{"compound": "InCu2Sn4", "space_group": "R-3m", "system": "+2% biaxial strain in the (11-20) plane, other dimensions held", "method": "DFT (PBEsol)", "mean density of states in a window of roughly ±0.2 eV centred on EF [states/eV per atom]": 0.406, "strain energy Es [meV/atom]": 7.241, "mean in-plane stress σ∥ (positive = tensile) [GPa]": 2.461}
{"compound": "ZrTi2CuCd2", "space_group": "I4/mmm", "method": "r2SCAN meta-GGA", "remark": "without LO-TO splitting", "ω_max(Γ) [cm-1]": 214}